Calculated properties

crystal	space group	case	theory	result
orthorhombic LaBi2	#65	-	MACE-MPA-0 (machine-learned potential)	bulk modulus 48 GPa
LuTaS2Se2	-	sheet, +0.5% biaxial strain in its plane	GGA-PBEsol	density of electronic states g(E) within roughly 0.2 eV on either side of the Fermi level 0.132 states/eV per atom; strain-induced change in total energy 0.309 meV atom⁻¹; mean in-plane 2D stress (positive = tensile) 0.353 N/m
HfNbV2O8	P2	-	r²SCAN	density of electronic states g(E) within roughly 0.4 eV on either side of the Fermi level 0.318 states/eV per atom; spin polarization near the Fermi level 99.98 %; largest on-site spin moment 1.273 Bohr magnetons
orthorhombic Pd4S5F3	#44	-	GGA-PBE	density of electronic states g(E) within roughly 0.4 eV on either side of the Fermi level 0.529 states/eV per atom
orthorhombic ScSn2BiO6	#44	biaxially strained by -1.5% in the (001) plane	GGA-PBE	a-axis length 5.893 Å; b-axis length 8.146 Å; cell length c 6.370 Å; ρ_calc 6.379 g/cc; average nearest-neighbor distance 2.079 Å; shortest O–X distance (X in the first shell) 1.963 Å
NaAgClBr	R3m	+3% biaxial strain in the (0001) plane	HSE06@PBE	calculated electronic band gap 3.50 eV
rhombohedral SnPbGe2	#160	-	GGA-PBEsol	density of electronic states g(E) within roughly 0.2 eV on either side of the Fermi level 0.133 states/eV per atom
tetragonal Mo4MnFeB4	#83	-	GGA-PBEsol	ΔH_f -0.51 eV per atom